{"formula": "NpS6Sn2Tl3", "sg": "C2/m", "xc": "r²SCAN+rVV10", "absolute value of the spin moment μS at the Np site (SOC included) [Bohr magnetons]": 2.76}
{"formula": "O8PbPtS2", "sg": "C2/m", "xc": "DFT-r2SCAN", "electron effective mass along [010] [m0]": 0.78, "conduction-band effective mass along c [m0]": 5.0}
{"formula": "LaSb2Ti", "sg": "P4/nmm", "xc": "r²SCAN+rVV10", "largest sphere-integrated spin magnetisation [Bohr magnetons]": 1.00}
{"formula": "C12H8N2O4S2", "sg": "C2/c", "xc": "r²SCAN+rVV10 shifted to the HSE06 gap", "refractive index n (λ → ∞)": 1.97, "electronic contribution to the dielectric constant": 3.90, "index of refraction at 589 nm": 2.12, "static electronic birefringence": 0.452, "589 nm birefringence": 0.578, "Abbe coefficient": 7.1}
{"formula": "BaCu3Zn", "sg": "P21/m", "xc": "DFT-r2SCAN", "reflectance at a wavelength of 450 nm [%]": 57, "reflectance at a wavelength of 550 nm [%]": 60, "reflectance at a wavelength of 633 nm [%]": 65, "reflectance at a wavelength of 650 nm [%]": 66}
{"formula": "Cu5O13TlV3", "sg": "P-1", "xc": "DFT-HSE06", "maximum absolute local magnetic moment on Cu (atomic-sphere integration) [Bohr magnetons]": 0.76, "maximum absolute local magnetic moment on O (atomic-sphere integration) [Bohr magnetons]": 0.16}
{"formula": "KNiO4Pa", "sg": "Imma", "xc": "r²SCAN+U", "ΔE_hull [meV/atom]": 235, "crystallographic density Dx [g/cm^3]": 6.15, "spin-orbit-corrected formation energy per atom [eV per atom]": -2.601}
{"formula": "C10H16ClNO4", "sg": "P21/m", "xc": "r²SCAN+rVV10", "crystallographic density Dx [g/cm^3]": 1.48}
{"formula": "GeO6Sr2Ti", "sg": "Fm-3m", "xc": "DFT-r2SCAN", "cell volume per atom [Å³/atom]": 11.4}
{"formula": "Ir2LaSbSn", "sg": "P4/nmm", "xc": "DFT-r2SCAN", "electronic density of states N(EF) with SO coupling [per eV per atom]": 0.39}
{"formula": "AgCl4Ga", "sg": "I-4", "xc": "r²SCAN+rVV10", "average QTAIM atomic volume of Ag [Å³]": 23.6, "average QTAIM atomic volume of Ga [Å³]": 10.8, "average QTAIM atomic volume of Cl [Å³]": 31.5}
{"formula": "CoCuF7", "sg": "Imma", "xc": "r²SCAN+U", "theoretical band-gap energy [eV]": 0.98}
{"formula": "SbSnTa6", "sg": "Pm-3", "xc": "DFT-r2SCAN", "enthalpy of formation [eV per atom]": -0.13}
{"formula": "Ag2CdGeO4", "sg": "I-4", "xc": "DFT-r2SCAN", "Ag 4d PDOS per atom integrated over occupied states": 9.9, "centroid of the occupied Ag 4d PDOS (EF = 0) [eV]": -2.44, "Cd 4d PDOS per atom integrated over occupied states": 9.9, "centroid of the occupied Cd 4d PDOS (EF = 0) [eV]": -7.77, "Ge 4s PDOS per atom integrated over occupied states": 0.5, "centroid of the occupied Ge 4s PDOS (EF = 0) [eV]": -7.78}
{"formula": "S2TiV", "sg": "Pmma", "xc": "DFT-r2SCAN", "shear elastic modulus [GPa]": 66.6, "Young's modulus of elasticity [GPa]": 162, "lateral contraction ratio ν": 0.22, "crystallographic density Dx [g/cm^3]": 4.29, "bulk modulus of elasticity [GPa]": 90.0, "AU": 1.1}
{"formula": "Gd3GaO", "sg": "Pm-3m", "xc": "DFT-r2SCAN", "elastic stiffness constant C11 [GPa]": 165, "elastic stiffness constant C12 [GPa]": 46.0, "elastic stiffness constant C44 [GPa]": 42.4}